Q: What does transition-state theory on r²SCAN+rVV10 give for the reaction O-H* + HfCp(NMe2)3 → O-Hf(C5H5)(NMe2)2* + HNMe2 (HfCp(NMe2)3 = (cyclopentadienyl)tris(dimethylamido)hafnium) on beta-Si$_3$N$_4$ (0001) with 6.0 OH and 6.0 NH groups per nm² (supercell area 1.50 nm², p$_{gas}$ = 10 Pa) (remark: this method missed its lab check on sticking probabilities; an upper limit; no saddle was found; the slab has a lower form)?
A: The log10 of the probability of reaction per gas-surface collision at 250 °C is 0.0.

Q: What does r²SCAN on r²SCAN+rVV10 geometries give for a surface Si atom (bonded to H and 2 Si, and to Cl of the adsorbate; level with the adsorbate-free surface's top heavy atom) beside reacted GaCl3 (inserted into a surface Si-Si bond) on Si(100)-(2×1), with one H on each dimer atom (coverage 0.85 per nm²) (remark: other products may be lower)?
A: The ground-state partial charge on Si from Bader analysis is 1.12 e and the Bader charge on Si in the core-hole state, including the charge of the hole is 0.09 e.

Q: What does scalar-relativistic MP2 give for an isolated Al⁰–Ru⁰ atom pair (lowest-energy state found, with respect to the isolated atoms) (remark: not checked against measurements)?
A: The potential energy of interaction with the atoms 0.2 Å apart is 10438.3 eV, the potential energy of interaction with the atoms 0.25 Å apart is 6396.4 eV, the potential energy of interaction with the atoms 0.3 Å apart is 4183.2 eV, the potential energy of interaction with the atoms 0.35 Å apart is 2897.8 eV, the potential energy of interaction with the atoms 0.4 Å apart is 2085.1 eV and the potential energy of interaction with the atoms 0.45 Å apart is 1502.4 eV.

Task: estimate the r²SCAN + Landauer transport result for the Mg-on-Al substitutional defect at a CsCl-type RuAl Σ5 (310)[001] symmetric tilt CSL boundary (areal solute density 1.18 atoms/nm²) (remark: this method missed its lab check on pure metals' clean boundaries; may not be converged).
Answer: additional specific resistance due to the solute 0.040 fΩ m², RA product 2.43 fΩ m², ⟨R⟩, average electron reflection probability 76.1 % and Landauer conductance per unit area 0.3129 ×10¹⁵ S/m²

Q: What does HSE06 on r²SCAN geometries give for R3m-phase InGaZnO$_4$ doped on the Ga site at W/(W + Ga) = 11.1 at.% (1.4×10²¹ W atoms/cm³) (gallium and zinc occupying different crystal layers, neutral dopant superlattice, r2SCAN cell parameters of the undoped host, site symmetry m (C$_s$), SOC excluded) (remark: not checked against measurements; another form is close in energy, and other methods may prefer it)?
A: The computed mean energy of the majority-spin in-gap impurity band above the valence band maximum is 2.63 eV, the computed energy of the in-gap impurity band bottom in the majority-spin channel with respect to the valence band edge is 2.61 eV, the computed in-gap impurity band (IB) upper edge for majority spin (VBM = 0) is 2.66 eV, the fractional occupation of the majority-spin impurity band in the band gap is 100 %, the W-projected weight of the in-gap impurity band (majority spin) is 72 % and the weight on the first coordination shell of W of the majority-spin impurity band (IB) within the bandgap is 19 %.

Task: estimate the HSE06 result for a Ca-for-Al substitution in zinc-blende AlAs.
Answer: d$_{min}$(Ca–As), q = +1 2.83 angstrom, Ca displacement from the ideal lattice site, charge state +1 1.03 angstrom, d$_{min}$(Ca–As), q = 0 2.73 angstrom, Ca displacement from the ideal lattice site, charge state 0 0.62 angstrom, d$_{min}$(Ca–As), q = -1 2.68 angstrom and Ca displacement from the ideal lattice site, charge state -1 0.14 angstrom

Task: estimate the rev-vdW-DF2 result for the reaction Ru(acac)3(g) + 24 H2O(g) → Ru(s) + 15 CO2(g) + 69/2 H2(g) (acac: acetylacetonate) (remark: this method missed its lab check, putting depositions too far uphill).
Answer: electronic energy of reaction 12.68 eV, ΔG$_{rxn}$ (200 °C, each gas at 1 bar) -6.70 eV, ΔG$_{rxn}$ (300 °C, each gas at 1 bar) -9.42 eV and ΔG$_{rxn}$ (400 °C, each gas at 1 bar) -12.24 eV

Q: What does harmonic transition-state theory on optB88-vdW//rev-vdW-DF2 give for the elementary step Hf(NH$_2$)Cl$_3$* → Hf(NH)Cl$_3$* + H* at the Hf/N-terminated (100) surface of HfN (remark: the same calculation in rev-vdW-DF2 missed its lab check on barriers; the program warned about an electronic state)?
A: The log10 k$_f$(200 °C) in s⁻¹ is 0.1, the log10 k$_f$(300 °C) in s⁻¹ is 2.4, the log10 k$_f$(400 °C) in s⁻¹ is 4.0 and the log10(k$_{rev}$/s⁻¹) at 300 °C, per site at unit coverages is -2.7.

Q: What does r²SCAN+rVV10 give for one CO2 molecule in porous methylated silica glass (SiCOH) containing two CH3 groups per three Si (modeled by Si$_{27}$C$_{18}$O$_{45}$H$_{54}$) (bottleneck geometry for a single cell: centre to nearest atom of the empty glass 2.25 Å, shortest guest–glass separation O···H 2.63 Å) (remark: the glass is a bond-switching model; the gas only turns or shifts at the saddle; the top is approximate, as no saddle converged)?
A: The length of the jump through the saddle point is 0.2 angstrom, the largest net atomic displacement in the glass network on barrier crossing is 0.3 angstrom, the E$_{TS}$ − E(shallower site) for that single hop at coarser settings is 0.01 eV and the E$_{TS}$ − E(deeper site) for that single hop at coarser settings is 0.02 eV.

Task: estimate the r2SCAN result for V_N defect in the interface region of Si$_3$N$_4$ on Si(001) (z = 0.2 Å into a-Si$_3$N$_4$ (z = 0 at interface 2), bonding neighbors: 3 Si) (remark: one site in one model; shallow levels aren't counted; a nearby site is lower; a lower state of another sort isn't counted).
Answer: stable charge state at the Si VBM 1 e and stable charge state at the Si CBM -1 e

Q: What does harmonic transition-state theory on r²SCAN+rVV10//rev-vdW-DF2 give for the reaction CHCCHC* → CCHCC* + H* on Ir(211) (remark: the same calculation in rev-vdW-DF2 missed its lab check on barriers)?
A: The log10 k$_f$(200 °C) in s⁻¹ is 3.3, the log10 k$_f$(300 °C) in s⁻¹ is 5.1, the log10 k$_f$(400 °C) in s⁻¹ is 6.4 and the log10(k$_{rev}$/s⁻¹) at 300 °C, per site at unit coverages is 4.2.

Q: What does rev-vdW-DF2 give for solid Ga(C2H7N)H3 (C2H7N has SMILES CNC) (molecular crystal, space group C2/c, 4 formula units per primitive cell)?
A: The average Ga-N bond distance is 2.100 angstrom, the nearest H–H distance between neighbouring molecules is 1.91 angstrom, the shortest non-bonded N...H distance between molecules is 2.85 angstrom, the shortest non-bonded C...H distance between molecules is 3.09 angstrom and the nearest Ga–Ga distance between neighbouring molecules is 3.61 angstrom.

Q: What does PBEsol + defect scattering theory give for a native Ti interstitial in Al$_3$Ti (space group #139) (Al3Ti-type structure) (remark: not checked against measurements; a host atom left its site as it relaxed)?
A: The orientationally averaged specific residual resistivity (dilute limit) is 34.5 μΩ cm per at.%.

Q: What does HSE06//r²SCAN+rVV10 give for the reaction H2O(g) → O(surface) + H2(g) on Cl-terminated Si$_{0.5}$Ge$_{0.5}$(100)-(2×1) (one Cl per dimer atom) after adsorption of 19.6 O atoms/nm² (simulation cell with a 1.23 nm² cross-section parallel to the surface) (remark: r2SCAN+rVV10 missed its lab check on metals; a rebuilt layer, which a real surface needn't reach; one random arrangement of the alloy)?
A: The mean energy of reaction for building up this coverage from zero is -1.10 eV.

Task: estimate the HSE06 result for a N-for-O substitution next to a N-for-O substitution in baddeleyite-type HfO$_2$ (charge -1, spin 1/2, on the O site with 4 Hf at a mean 2.20 Å and the O site with 4 Hf at a mean 2.20 Å, about Ci symmetry, nucleus: Hf with 6 O at 2.04 to 2.26 Å and 1 N at 2.17 Å, 2.17 Å from the atom with the most spin, mean of 2 alike) (remark: this charge is never the stable one).
Answer: net spin within the atom's Voronoi cell 0.008 electrons, atomic p spin population ρ$_p$ (PAW sphere) 0.001 electrons and atomic d spin population ρ$_d$ (PAW sphere) 0.004 electrons

Task: estimate the r²SCAN+rVV10 result for initially bare α-quartz SiO2(0001), closed by siloxane bridges, after adsorbing 2.8 HBr per nm² (1.44 nm² cell) (remark: a rebuilt layer, which a real surface needn't reach; from a provisional projection).
Answer: ICOHP_avg,before of retained O–Si back bonds for surface O that ends up bonded to 1 added H -8.97 eV and ⟨ICOHP⟩ of intact O–Si backbonds, after modification, surface O with 1 added H -9.32 eV